Calculated properties

When Na2HgBr2Cl2 (Cmmm) is calculated with HSE06 (remark: doubtful: it includes the strain energy of another functional's geometry), the enthalpy of mixing ΔH$_{mix}$ from the Cmmm end members Na$_2$HgBr$_4$ and Na$_2$HgCl$_4$ is -12.33 meV per atom.